Computed values

With BEEF-vdW, we obtain for RbNa₂Bi intermetallic [Fm3̄m, #225] a volume of 34.3 Å3/atom.
Calculations on ordered In₀.₅Al₀.₅Sb [P3m1, #156] (+4.5% biaxial strain parallel to (112̄0)) with DFT (PBEsol) yield a calculated bandgap of 0.00 eV.